{"formula": "excess Pd atom in non-crystalline TiB₂", "case": "geometry-optimized from the largest cavities, site average", "xc": "DFT (r2SCAN)", "remark": "a learned potential made the glass", "QB(Pd), relaxed site [e]": -0.39, "Bader atomic volume of Pd in the relaxed resting position [Å^3]": 16.1, "magnetic moment of Pd at rest [μ_B]": 0, "shortest Pd–X distance (X = any atom), relaxed geometry [Å]": 2.16}